Simulation summary

Ce-doped polar orthorhombic Hf0.25Zr0.75O2 (Pca2₁) with Ce on 6.25% of cation sites, zero stress, one Zr23Hf7Ce2O64 SQS supercell, coherent switching path through the t-phase by DFT (LDA) (remark: not checked against measurements) → switching barrier 34.4 meV per formula unit, energy of the reversed state relative to the start, with the dopants left in place 2.5 meV per formula unit, spontaneous polarization (half the charge switched along c) 53.6 μC/cm²
wurtzite GaN with 12.5% Sc on the cation sublattice, 0 GPa, one Ga42Sc6N48 quasirandom supercell, spatially uniform +P to −P switching through P6_3/mmc by DFT (LDA) (remark: not checked against measurements) → switching barrier 363.3 meV per formula unit, energy of the reversed state relative to the start, with the dopants left in place 0.7 meV per formula unit
Sn-doped polar orthorhombic HfO2 (Pca2₁) with Sn on 12.5% of cation sites, zero stress, one Hf28Sn4O64 SQS supercell, coherent switching, oxygen moving across the cation planes, Pbcm pathway by r²SCAN+rVV10 (remark: not checked against measurements) → switching barrier 164.6 meV per formula unit, energy of the reversed state relative to the start, with the dopants left in place 0.2 meV per formula unit, spontaneous polarization (half the charge switched along c) 71.1 μC/cm²
wurtzite AlN with 8.33% In on the cation sublattice, (0001) thin film, in-plane biaxial strain +2%, one Al44In4N48 quasirandom supercell, homogeneous ferroelectric switching along the path through the planar h-BN-like configuration by DFT (LDA) (remark: not checked against measurements) → switching barrier 300.0 meV per formula unit, energy of the reversed state relative to the start, with the dopants left in place 0.0 meV per formula unit, spontaneous polarization (half the charge switched along c) 124.2 μC/cm²
o-HfO2 (Pca2₁, polar), (011)-oriented film under +3% epitaxial (biaxial) strain, coherent switching by the shift-across (SA) path through Pbcm by HSE06 on r²SCAN+rVV10 geometries (remark: not checked against measurements) → switching barrier 199.3 meV per formula unit
polar orthorhombic Hf0.5Zr0.5O2 (S.G. 29, Pca21), 1.56% O site vacancies, uncompensated, mechanically free, single SQS configuration Hf16Zr16O63, uniform polarization flip, spacer layers turn polar and polar layers turn into spacers by DFT-PBEsol (remark: not checked against measurements) → switching barrier 58.8 meV per formula unit, energy of the reversed state relative to the start, with the dopants left in place 7.8 meV per formula unit, spontaneous polarization (half the charge switched along c) 54.9 μC/cm²
polar orthorhombic (Pca21) Hf0.5Zr0.5O2 with Al on 6.25% of the cation sites and compensating vacancies on 1.56% of the O sites, (111) film at -1% biaxial strain, one quasi-random Hf15Zr15Al2O63 cell, uniform polarization reversal with oxygen crossing the cation planes, through Pbcm by DFT-r2SCAN (remark: not checked against measurements) → switching barrier 148.8 meV per formula unit, energy of the reversed state relative to the start, with the dopants left in place 11.5 meV per formula unit, spontaneous polarization (half the charge switched along c) 73.7 μC/cm²
wurtzite AlN with Ca on 4.17% of the cation sites and Si on 4.17% of the cation sites, stress-free, one quasi-random Al44Ca2Si2N48 cell, uniform polarization reversal through the layered hexagonal structure by HSE06 on r²SCAN+rVV10 geometries (remark: not checked against measurements) → switching barrier 245.7 meV per formula unit